rutile SnO2 [P42/mnm], Ag on Sn's site, net spin 1 μB at charge 0 and 2 μB at charge -1 by HSE06 (remark: such barriers missed their lab check, and real ones can be far lower) → classical electron capture barrier at charge 0 from the configuration coordinate diagram 0.07 eV, Marcus activation energy for electron capture by the defect in charge state 0 0.11 eV, Marcus hole-capture barrier, q = -1 0.10 eV
substitutional Si on an Al site near the amorphous Al2O3/amorphous InGaZn4O7 interface, 5.2 Å from interface 1 in a-Al2O3, coordinated by 4 O by HSE06 (remark: one site in one model; shallow levels aren't counted) → stable charge q between the valence and conduction band edges of a-InGaZn4O7 1 e
a Si dangling bond (backed by two Si and one Ge) near the interface of HfO2/SiO2 on Si0.75Ge0.25(001) strained to Si, 0.4 Å into the Si0.75Ge0.25 from interface 1, the upper (001) face of Si0.75Ge0.25 against SiO2, total charge 0, reaction: Si• + NH3 → Si-NH2 + H by HISS (remark: one path at one site in one model; the bonds that change differ from those named; the released atom ends up bonded, not free; not checked against measurements) → forward reaction barrier 1.55 eV
a-Ga-Zn-O (cation ratio Ga:Zn = 1:2), O atom (bonded to 2 Ga and 1 Zn; to 2 Ga and 2 Zn without the defect; 3.88 Å from the defect) at an O vacancy (charge 0; the missing O was bonded to 4 Zn; nearest metals Zn at 1.5 Å, Zn at 1.6 Å, Zn at 1.9 Å, Zn at 2.2 Å and Zn at 3.1 Å) by HSE06 on r²SCAN geometries (remark: such values missed their lab check; a learned potential made the glass) → ¹⁷O quadrupole coupling C_Q (eQV_zz/h) -4.11 MHz
hydroxylated α-cristobalite SiO2(101) (single silanols, 4.9 OH/nm²), band of the Si-O stretch of O bonded to Hf and Si (mixed with the Hf-O stretch of O bonded to Hf and Si; one mode per cell) at the reacting site after the step O-HfI3* + H2S → O-HfI2(SH)* + HI (earlier: HfI4 binds at O-H and loses I as HI), cell area 1.6 nm² by r²SCAN+rVV10 (remark: such values missed their lab check in r2SCAN+rVV10; the product may have lower forms) → vibrational frequency in the harmonic approximation 1025 cm^-1, harmonic wavenumber ν̃ of the deuterated analogue (D instead of H) 1027 cm^-1
a-Ga-Zn-O (cation ratio Ga:Zn = 5:1), O atom (neighbours Ga at 1.80 Å (which has 4 O), Ga at 1.82 Å (4 O), Zn at 1.97 Å (5 O)), sample 7, generated by quenching, no defect introduced, smeared by 1 eV, energy axis anchored to the peak position measured for ZnO by r²SCAN with a full core hole (remark: such values missed their lab check; a learned potential made the glass) → photon energy at which the O K-edge absorption cross section first reaches 0.25 Mb 532.60 eV, center of mass of the O K-edge XAS spectrum between 528 and 548 eV 539.10 eV, O K-edge XANES peak energy (peak 1 of 3) 536.2 eV, O K-edge NEXAFS peak energy (2nd peak out of 3) 537.8 eV, O K-edge XANES peak position (peak 3 of 3) 543.0 eV
perovskite BaTiO3 with 1 La for Ba and 1 Ga for Ti in 8 formula units, one quasi-random cell, stress-free, space group R3m by r²SCAN+rVV10 (remark: not checked against measurements) → calculated bandgap energy 2.63 eV
fully F-terminated diamond(111) (1 ML, one F per top-layer C), etch step (*C)3CF + HF(g) → (*C)2CF2 + *CH (HF breaking the C-C back bond), 0.88 nm² surface cell by HSE06-D3(BJ)//r²SCAN+rVV10 with a CCSD(T) cluster correction (remark: not checked against measurements) → E_ads of the reactant (negative if bound) -0.06 eV, reaction energy from separated reactants to product 8.27 eV
ScAl [Pm-3m], Cd migration by the vacancy mechanism, on Al's site, paired with a vacancy of Al, rich limits set by the pure elements or spontaneous vacancies, ignoring other compounds by RPBE on r²SCAN geometries (remark: the same calculation in r2SCAN missed its lab check; the whole cell distorts, so it may depend on the cell's size; an upper bound; diffusion in real samples may be far faster) → Ea for diffusion, equilibrium cv, Sc-rich 2.80 eV, Ea for diffusion, equilibrium cv, Al-rich 3.67 eV
clean Mo(110), ordered monolayer of the carboxylic acid C12H25NO2 (R-COOH → RCOO* + ½ H2, R = 11-aminoundecyl), surface density 4.77 molecules per nm², 1 in each cell by rev-vdW-DF2 (remark: a carboxylate has bent over, and binds through its carbon too) → number of gauche defects in the tails 0 per cell, mean molecule–substrate bond count 6 per molecule, average O–Mo bond length (molecule–surface) 2.17 Å, average C–Mo bond length (molecule–surface) 2.46 Å
a-SiC:H with 42 at.% H (modeled as Si40C44H60), reaction Si-C + HBr → Si-Br + H-C of one molecule with one Si-C bond, lowest among the bonds of this kind examined by rev-vdW-DF2 on r²SCAN+rVV10 geometries (remark: the same calculation in r2SCAN+rVV10 missed its lab check on reaction energies; the glass is a bond-switching model) → energy of the product minus that of the free molecule plus the empty glass -1.42 eV
SiH3OC(CF3)(CHC(CF3)(O))* → hfac* + SiH3* on Ir(111), hfac: hexafluoroacetylacetonate by r²SCAN+rVV10//rev-vdW-DF2 (remark: the same calculation in rev-vdW-DF2 missed its lab check; the path may rise further; it probably has a faster way to split; only an estimate, as no saddle converged; further bonds break past the saddle) → Ea from the adsorbed reactant 0.05 eV, transition-state energy referenced to the vapor-phase reactant -0.30 eV
Nb2N [#162], antimony substituting for niobium by optB86b-vdW on r²SCAN geometries (remark: not checked against measurements) → solution energy of Sb relative to bulk Sb and bulk Nb 3.76 eV
alpha-Ge, substitutional arsenic dopant next to a monovacancy, ground-state structure at each charge state q by HSE06 → lowest principal elastic dipole moment at charge -2 and EF = Ev (positive sign: defect expands the lattice) -14.1 eV, intermediate principal value of the elastic dipole tensor (positive = expansive) for charge state -2, Fermi level at the VBM -5.5 eV, largest eigenvalue of the defect force-dipole tensor at charge -2, with the Fermi level at the valence band edge (positive when the defect expands the lattice) -3.3 eV
NiF2(110), reaction Ni* + F* + HNMe2(g) → Ni(NMe2)* + HF(g) at a top Ni atom (originally bonded to 5 F), 1.20 nm² cell by HSE06-D3(BJ)//r²SCAN+rVV10 (remark: not checked against measurements) → ligand uptake energy (negative = exothermic) 1.48 eV
clean surface of amorphous HfO2, etch step *HfBr + HBr(g) → *HfBr-Br + H (on 1 O) (HBr splitting its H-Br bond; once the site has reacted with 1 HBr), 1.19 nm² surface cell by ωB97M-V//r²SCAN+rVV10 (remark: not checked against measurements; one patch of a glass that a learned potential made; other bonds change too) → relative energy of the most energetically favourable product found for the same dissociation (separated reactants taken as zero, bonding possibly unlike that in the equation) -0.59 eV